Crystal; Symmetry; System; Method; Remark; Surface energy per unit area [J/m2]; experimental value
MoPb2; P6222; (0001) surface, 5.0 Å film; SevenNet-l3i5 (machine-learned potential); -; -0.06; -
orthorhombic W3Nb; Cmmm, #65; (010)-oriented surface, film thickness 9.0 Å; PBEsol; -; 3.32; -
trigonal Fe2Si; P-3m1, #164; (10-10)-oriented surface, film thickness 6.8 Å; PBE; -; 2.13; -
TiP-type HfP; P63/mmc, #194; (11-20)-oriented surface, film thickness 3.6 Å; PBEsol; -; 1.56; -
ZrCu2Cd; Fm-3m; (110) surface, 6.8 Å film; PBE; -; 1.54; -
m-ZrLi2O3; -; (010)-oriented surface, film thickness 13.6 Å; MACE-MPA-0+D3(BJ) (machine-learned potential); -; 2.54; -
ZrN; P63/mmc; (10-10) surface, 11.1 Å film; rev-vdW-DF2; doubtful: it includes the strain energy of another functional's geometry; 2.42; -
antifluorite Li2Se; Fm-3m, #225; (111)-oriented surface, film thickness 3.4 Å; PBEsol+D3(BJ); -; 0.67; -
NiS2; Pnma; (001) surface, 11.1 Å film; WC; doubtful: it includes the strain energy of another functional's geometry; 0.68; -
MnP-type PdGe; Pnma, #62; (001)-oriented surface, film thickness 9.5 Å; rev-vdW-DF2; doubtful: it includes the strain energy of another functional's geometry; 1.41; -
orthorhombic Ta2O5; Pmmn, #59; (010)-oriented surface, film thickness 13.0 Å; MACE-MPA-0 (machine-learned potential); -; 0.69; -
orthorhombic NiAsP; Pca21, #29; (010)-oriented surface, film thickness 11.1 Å; MACE-MPA-0 (machine-learned potential); -; 0.62; -
trigonal Al2GaAsSb2; P3m1, #156; (11-20)-oriented surface, film thickness 8.6 Å; PET-OMat-S (machine-learned potential); -; 0.50; -
NbAs2; C2/m; (100) surface, 8.2 Å film; LDA; doubtful: it includes the strain energy of another functional's geometry; 1.68; -
rhombohedral NiVF; R3m, #160; (11-20)-oriented surface, film thickness 6.6 Å; PET-OMAD-S (machine-learned potential); -; 1.49; -
orthorhombic BiMg2; Amm2, #38; (010)-oriented surface, film thickness 5.3 Å; PBEsol; -; 0.59; -
rock-salt GaN; Fm-3m, #225; (001)-oriented surface, film thickness 12.7 Å; LDA (VWN); doubtful: it includes the strain energy of another functional's geometry; 1.25; -
AlN; -; (10-10)-oriented surface, film thickness 5.4 Å; LDA; doubtful: it includes the strain energy of another functional's geometry; 2.46; -
Ta; Im-3m; (001) surface, 11.5 Å film; LDA (VWN); doubtful: it includes the strain energy of another functional's geometry; 2.94; Ta (Im-3m): mean surface energy = 2.5 J/m² (solid at melting point)
tetragonal ZnMgO2; P4/mmm, #123; (110)-oriented surface, film thickness 10.6 Å; LDA; doubtful: it includes the strain energy of another functional's geometry; 1.08; -
SrZrGaSb; Amm2; (010) surface, 4.2 Å film; PBE; -; 1.06; -
monoclinic In2Cu; C2/m, #12; (010)-oriented surface, film thickness 3.5 Å; PBEsol; -; 0.74; -
tetragonal Cu2BaAs2; I4/mmm, #139; (100)-oriented surface, film thickness 8.4 Å; PET-MAD-S 1.6 (machine-learned potential); -; 0.68; -
Ag; R-3m; (10-11) surface, 9.8 Å film; r2SCAN; -; 0.94; Ag (Fm-3m): mean surface energy = 1.14 J/m² (crystal-vapour)